DFT results

crystal & space group & case & theory & (V − V_0)/V_0 [%] \\
\hline
RbTe & P-62m & at 1 GPa & hybrid DFT (HSE06) & -7.068 \\